Computed values

rev-vdW-DF2//r²SCAN+rVV10 run on H-covered GaN(0001), neutral Ca atom on Ga's site, H on three top atoms in four, 1.05 nm² cell (remark: r2SCAN+rVV10 missed its lab check; includes a rearrangement of the surface; may include the trapping of the dopant's carrier; the polar slab has an unscreened field) finished: segregation energy from the fifth atomic layer to a threefold site in the top atomic layer (negative if favorable) = -1.68 eV, total-energy difference E_3 − E_5 for segregation from the fifth to the third atomic layer = 0.05 eV